Computed values

We ran PBE on cotunnite PbCl2 [Pnma] and found that its magnetic moment per atom is 0.00 μB per atom.
When Co2 Sb2 Sc1 V1 [I-42d] is calculated with PBE, the magnetic moment per atom is 0.00 μB per atom.
When F4 Pb1 Sr1 [P4/mmm] is calculated with r²SCAN+rVV10, the magnetic moment per atom is 0.00 μB per atom.
We ran r²SCAN+rVV10 on Mn3 Rh4 Sb1 [R-3m] and found that its magnetic moment per atom is 1.75 μB per atom.
When Ba3 Hf2 O9 Zr1 [P-3m1] is calculated with HSE06, the magnetic moment per atom is 0.00 μB per atom.
We ran HSE06 on Na6TaNbSe8 [Pm] and found that its magnetic moment per atom is 0.00 μB per atom.
We ran r²SCAN+U+rVV10 on V2BrCl7 [Pm] (remark: the magnetic order is undecided) and found that its magnetic moment per atom is 0.20 μB per atom.
We ran PBE on Al3 Ni2 Y1 [P6/mmm] and found that its magnetic moment per atom is 0.00 μB per atom.
We ran r2SCAN on C2 N4 Sr3 Te1 [P-3m1] and found that its magnetic moment per atom is 0.00 μB per atom.
When As7 La6 Mg2 [R-3] is calculated with r2SCAN, the magnetic moment per atom is 0.00 μB per atom.
We ran PBE on Cs2 Pt1 [P6_3/mmc] and found that its magnetic moment per atom is 0.00 μB per atom.
We ran PBE on K3 S4 Ta1 [Cmc2_1] and found that its magnetic moment per atom is 0.00 μB per atom.
We ran HSE06 on F5 Rb1 Zr1 [P4/mmm] and found that its magnetic moment per atom is 0.00 μB per atom.
We ran r2SCAN on Ge1 Ni3 Ta2 [P6_3/mmc] and found that its magnetic moment per atom is 0.50 μB per atom.
When HfSnCl6 [P312] is calculated with r²SCAN+rVV10, the magnetic moment per atom is 0.00 μB per atom.
When Eu1 F6 Si1 [P-31c] is calculated with r2SCAN (remark: the magnetic order is undecided), the magnetic moment per atom is 0.88 μB per atom.
When La1 N1 O2 Zr1 [P2_12_12_1] is calculated with HSE06+D3, the magnetic moment per atom is 0.00 μB per atom.
When Al2 Mo1 O6 Pt1 [Cmmm] is calculated with r2SCAN, the magnetic moment per atom is 0.00 μB per atom.
When Sr2ZnIrO6 [I4/m] is calculated with r2SCAN, the magnetic moment per atom is 0.00 μB per atom.
We ran r2SCAN on Mn4 Si1 [Cmcm] and found that its magnetic moment per atom is 0.00 μB per atom.
We ran r2SCAN on B2 Eu1 F2 O3 [P6_3cm] (remark: the magnetic order is undecided) and found that its magnetic moment per atom is 0.88 μB per atom.
We ran r²SCAN+rVV10 on Cs2NaAuF6 [I4/mmm] and found that its magnetic moment per atom is 0.00 μB per atom.
We ran HSE06 on Ca1 Eu2 H6 [P-62m] and found that its magnetic moment per atom is 1.56 μB per atom.
We ran PBE on Rh3Te4 [Fd-3m] and found that its magnetic moment per atom is 0.00 μB per atom.
We ran r2SCAN on Al4 Mn1 Th2 [Cmcm] and found that its magnetic moment per atom is 0.00 μB per atom.
When alpha-EuB3O6 is calculated with r2SCAN (remark: the magnetic order is undecided), the magnetic moment per atom is 0.60 μB per atom.
When InAlP2 [Pmc21] is calculated with r2SCAN, the magnetic moment per atom is 0.00 μB per atom.
We ran PBE on delta-TaN and found that its magnetic moment per atom is 0.00 μB per atom.
We ran r²SCAN+rVV10 on Br6 Ca1 Sr2 [P2_1/c] and found that its magnetic moment per atom is 0.00 μB per atom.
We ran r²SCAN+rVV10 on Fe2 Ga2 S5 [P-3m1] and found that its magnetic moment per atom is 0.00 μB per atom.
When Ni2SnP [Pnma] is calculated with r2SCAN, the magnetic moment per atom is 0.00 μB per atom.
When Cs2 Pd1 Sb2 [I4/m] is calculated with r2SCAN, the magnetic moment per atom is 0.00 μB per atom.